[rev-vdW-DF2] antiparallel bilayer of CdI2-type ZnBr2 on SnSe2 with AbC AcB stacking, sites lettered from the bottom, anions in capitals, strained to a common lattice (remark: not checked against measurements; sensitive to the choice of valence shells): vdW gap d_vdW (atomic plane to atomic plane) = 3.179 Å
[rev-vdW-DF2] bilayer of PtSSe (Se-Pt-S from the bottom) on H-MoTe2 in AbA BcA stacking, sites lettered from the bottom, anions in capitals, strained to a common lattice (remark: not checked against measurements; sensitive to the choice of valence shells): vdW gap d_vdW (atomic plane to atomic plane) = 3.182 Å
[DFT-LDA] bilayer of GaSe-type Ga2SeTe (Se-Ga-Ga-Te from the bottom) on SnSe2 in AbC AbbA stacking, sites lettered from the bottom, anions in capitals, strained to a common lattice (remark: not checked against measurements; rough, as the gap is nearly or fully closed): vdW gap d_vdW (atomic plane to atomic plane) = 2.834 Å, out-of-plane potential difference (top minus bottom, in vacuum) = 507.0 mV, interlayer shear mode frequency in the rigid-layer approximation = 18.5 cm⁻¹, rigid-layer breathing mode frequency = 26.2 cm⁻¹
[DFT-LDA] two-layer H-MoSTe on MoSe2 heterostructure in the AbA BcB stacking, with Te-Mo-S sequence from the bottom in the top layer, sites lettered from the bottom, anions in capitals, strained to a common lattice (remark: not checked against measurements): vdW gap d_vdW (atomic plane to atomic plane) = 3.298 Å, out-of-plane potential difference (top minus bottom, in vacuum) = -1303.2 mV, interlayer shear mode frequency in the rigid-layer approximation = 17.1 cm⁻¹, rigid-layer breathing mode frequency = 28.6 cm⁻¹
[r2SCAN+rVV10] AbC AbC-stacked parallel bilayer of CdI2-structured ZnBr2 on PtSe2, sites lettered from the bottom, anions in capitals, strained to a common lattice (remark: not checked against measurements): vdW gap d_vdW (atomic plane to atomic plane) = 3.229 Å, out-of-plane potential difference (top minus bottom, in vacuum) = 211.8 mV, interlayer shear mode frequency in the rigid-layer approximation = 13.4 cm⁻¹, rigid-layer breathing mode frequency = 25.0 cm⁻¹, Δn_e transferred from the lower to the upper layer = -5.52 ×10¹² cm⁻²
[r2SCAN+rVV10] parallel bilayer of GaSe-type InTe in AbbA BccB stacking, sites lettered from the bottom, anions in capitals: vdW gap d_vdW (atomic plane to atomic plane) = 3.381 Å, interlayer shear mode frequency in the rigid-layer approximation = 11.6 cm⁻¹, rigid-layer breathing mode frequency = 19.5 cm⁻¹
[optB86b-vdW] monolayer GaSe-type AlS on a polar α-In2Se3-type Ga2S3 monolayer, 1×1 on 1×1 cells, the polar layer strained to fit, the polar layer's dipole away from GaSe-type AlS, which lies on its sixfold side (remark: not checked against measurements): vdW gap d_vdW (atomic plane to atomic plane) = 3.130 Å, electrostatic potential offset of the upper vacuum from the lower vacuum = -1.395 V
[DFT-LDA] heterobilayer of antiparallel GaSe-type AlSe stacked on HfSe2 in the AbC AccA configuration, sites lettered from the bottom, anions in capitals, strained to a common lattice (remark: not checked against measurements): vdW gap d_vdW (atomic plane to atomic plane) = 3.013 Å, out-of-plane potential difference (top minus bottom, in vacuum) = 123.3 mV, interlayer shear mode frequency in the rigid-layer approximation = 16.0 cm⁻¹, rigid-layer breathing mode frequency = 31.5 cm⁻¹
[optB86b-vdW] bilayer of GaSe-type GaInS2 (S-Ga-In-S from the bottom) in AbbA BccB stacking, sites lettered from the bottom, anions in capitals (remark: not checked against measurements): vdW gap d_vdW (atomic plane to atomic plane) = 3.018 Å, out-of-plane potential difference (top minus bottom, in vacuum) = -680.5 mV, interlayer shear mode frequency in the rigid-layer approximation = 15.9 cm⁻¹, rigid-layer breathing mode frequency = 28.2 cm⁻¹
[optB86b-vdW] parallel bilayer of GaSe-type AlTe in AbbA BccB stacking, sites lettered from the bottom, anions in capitals (remark: not checked against measurements; sensitive to the choice of valence shells): vdW gap d_vdW (atomic plane to atomic plane) = 3.474 Å
[r2SCAN+rVV10] an antiparallel bilayer of GaSe-type AlS in AbbA CbbC stacking, sites lettered from the bottom, anions in capitals: vdW gap d_vdW (atomic plane to atomic plane) = 3.270 Å, interlayer shear mode frequency in the rigid-layer approximation = 18.5 cm⁻¹, rigid-layer breathing mode frequency = 37.2 cm⁻¹
[rev-vdW-DF2] a bilayer of WSSe (Se-W-S from the bottom) on WSSe (S-W-Se from the bottom) in AbA BcB stacking, under a vertical pressure of 4 GPa, sites lettered from the bottom, anions in capitals (remark: not checked against measurements; sensitive to the choice of valence shells): vdW gap d_vdW (atomic plane to atomic plane) = 2.893 Å
[DFT-LDA] bilayer of H-WSeTe (Se-W-Te from the bottom) in AbA BcB stacking, sites lettered from the bottom, anions in capitals (remark: not checked against measurements): vdW gap d_vdW (atomic plane to atomic plane) = 3.173 Å, out-of-plane potential difference (top minus bottom, in vacuum) = 1159.6 mV, interlayer shear mode frequency in the rigid-layer approximation = 17.0 cm⁻¹, rigid-layer breathing mode frequency = 24.6 cm⁻¹